[r2SCAN+D4] HfSiTe in P4/nmm: computed E_g (freestanding monolayer) = 0.00 eV